formula  symmetry  case  theory  result
TiTaNi2Si2  Amm2, no. 38  neutral point defect V_{Ti}, periodic cell with 24 atoms  PBEsol  density of electronic states g(E) within roughly 0.4 eV on either side of the Fermi level 0.697 states/eV per atom
WRu2Pt  Cmcm  -  HSE06  density of electronic states g(E) within roughly 0.4 eV on either side of the Fermi level 0.322 states/eV per atom
ordered Pt2Ge0.2Si0.8  C2/m, no. 12  point defect Cu_{Pt} (next to 1 Ge, 6 Pt and 3 Si), Cu doping level: 5%  rev-vdW-DF2  density of electronic states g(E) within roughly 0.4 eV on either side of the Fermi level 0.266 states/eV per atom
MgY2Ag  Fm-3m  Au substituting for Ag, 1 in 8  PBEsol  density of electronic states g(E) within roughly 0.4 eV on either side of the Fermi level 1.042 states/eV per atom
β-Nb2C  -  point defect N_{C} (site 2 of 2), 1-in-9 replacement  r2SCAN  density of electronic states g(E) within roughly 0.4 eV on either side of the Fermi level 0.408 states/eV per atom
La2Fe2Al2C  C2/m, no. 12  point defect Lu_{La}, 1-in-8 replacement  r2SCAN+rVV10+SOC  density of electronic states g(E) within roughly 0.4 eV on either side of the Fermi level 0.687 states/eV per atom
CoNi3Al4  Cmmm, no. 65  -  HSE06  density of electronic states g(E) within roughly 0.4 eV on either side of the Fermi level 0.226 states/eV per atom; spin polarisation near the Fermi level -4.33 %; largest local magnetic moment (spin contribution) 1.450 μB
Ir8Co  I4/mmm, no. 139  -  r2SCAN  density of electronic states g(E) within roughly 0.4 eV on either side of the Fermi level 0.997 states/eV per atom
V4SiSb2  I4/mcm, no. 140  -  PBEsol  density of electronic states g(E) within roughly 0.4 eV on either side of the Fermi level 0.849 states/eV per atom
Y4GeBi2Te  P2/m, no. 10  point defect Sb_{Te}, 1-in-4 replacement  optB88-vdW  density of electronic states g(E) within roughly 0.4 eV on either side of the Fermi level 0.247 states/eV per atom
Sr2CaAg2  P4/mbm, no. 127  -  BEEF-vdW  density of electronic states g(E) within roughly 0.4 eV on either side of the Fermi level 0.675 states/eV per atom
ordered Hf0.4Zr0.4Ti0.2N  I4mm, no. 107  neutral point defect V_{Hf} (site 1 of 2), periodic cell with 50 atoms  HSE06  density of electronic states g(E) within roughly 0.4 eV on either side of the Fermi level 0.273 states/eV per atom
CsCl-type RuSi  Pm-3m, no. 221  point defect Re_{Si}, 1-in-16 replacement  PBEsol  density of electronic states g(E) within roughly 0.4 eV on either side of the Fermi level 0.281 states/eV per atom; spin polarisation near the Fermi level 14.20 %; total magnetic moment per cell 2.141 μB; largest local magnetic moment (spin contribution) 1.340 μB
Ti4Pt3  R-3, no. 148  neutral point defect V_{Ti} (site 2 of 3), periodic cell with 28 atoms  r2SCAN+SOC  density of electronic states g(E) within roughly 0.4 eV on either side of the Fermi level 0.881 states/eV per atom
TaMo3S6Se2  P-6m2, no. 187  point defect Cl_{S} (site 3 of 3), 1-in-18 replacement  HSE03  density of electronic states g(E) within roughly 0.4 eV on either side of the Fermi level 0.283 states/eV per atom
HfTa2MoC4  I-4m2, no. 119  neutral point defect V_{Hf}, periodic cell with 32 atoms  LDA  density of electronic states g(E) within roughly 0.4 eV on either side of the Fermi level 0.263 states/eV per atom
TiTaMo2Co12  P-6m2, no. 187  -  r2SCAN+SOC  density of electronic states g(E) within roughly 0.4 eV on either side of the Fermi level 0.865 states/eV per atom
Ta2AlC MAX phase  P63/mmc  Hf substituting for Ta, 1 in 16  r2SCAN+SOC  density of electronic states g(E) within roughly 0.4 eV on either side of the Fermi level 0.279 states/eV per atom
AuInSb  F-43m  neutral In-on-Au antisite, 48-atom cell  HSE06  density of electronic states g(E) within roughly 0.4 eV on either side of the Fermi level 0.461 states/eV per atom
PtNi3Ge2  P4mm, no. 99  -  HSEsol  density of electronic states g(E) within roughly 0.4 eV on either side of the Fermi level 0.173 states/eV per atom
Mg3ZrAu2  Pmc21, no. 26  neutral point defect Au_{Mg} (next to 5 Au, 4 Mg and 4 Zr), periodic cell with 24 atoms  HLE17  density of electronic states g(E) within roughly 0.4 eV on either side of the Fermi level 0.515 states/eV per atom
Ca2Ni3P4  P-4m2  -  LDA  density of electronic states g(E) within roughly 0.4 eV on either side of the Fermi level 0.493 states/eV per atom
CaNiAgGe  P4/nmm, no. 129  point defect Si_{Ge}, 1-in-8 replacement  PBEsol  density of electronic states g(E) within roughly 0.4 eV on either side of the Fermi level 0.591 states/eV per atom
Ir3PtGe4  Pm  Cu substituting for Ir (site 1 of 3), 1 in 12  HSE06  density of electronic states g(E) within roughly 0.4 eV on either side of the Fermi level 0.161 states/eV per atom
Mg6Pt5Au  P2/m  neutral Au-on-Mg antisite (next to 2 Au, 4 Mg and 6 Pt), 24-atom cell  PBEsol  density of electronic states g(E) within roughly 0.4 eV on either side of the Fermi level 0.234 states/eV per atom
VTaO4  I41md, no. 109  point defect Hf_{Ta}, 1-in-6 replacement  PBEsol  density of electronic states g(E) within roughly 0.4 eV on either side of the Fermi level 0.348 states/eV per atom; spin polarisation near the Fermi level 96.11 %; total magnetic moment per cell 11 μB; largest local magnetic moment (spin contribution) 1.501 μB
TiTa5Al2C4  P3m1, no. 156  point defect Hf_{Ti}, 1-in-4 replacement  PBEsol  density of electronic states g(E) within roughly 0.4 eV on either side of the Fermi level 0.289 states/eV per atom
Sn2Pt3S2Se8  P3m1, no. 156  point defect Te_{S} (next to 3 Pt), 1-in-6 replacement  optB88-vdW  density of electronic states g(E) within roughly 0.4 eV on either side of the Fermi level 0.148 states/eV per atom
TaNbRu4Co2  Pmm2  Pb substituting for Ta, 1 in 4  BEEF-vdW  density of electronic states g(E) within roughly 0.4 eV on either side of the Fermi level 1.239 states/eV per atom
V3S4  P63/m, no. 176  point defect Cl_{S} (4-fold site), Cl doping level: 12.5%  PBEsol  density of electronic states g(E) within roughly 0.4 eV on either side of the Fermi level 0.521 states/eV per atom
Hf5In2  P-1, no. 2  point defect Pb_{In}, 1-in-8 replacement  PBEsol  density of electronic states g(E) within roughly 0.4 eV on either side of the Fermi level 0.904 states/eV per atom
Zr4Zn2O  P-1, no. 2  -  PBEsol  density of electronic states g(E) within roughly 0.4 eV on either side of the Fermi level 0.805 states/eV per atom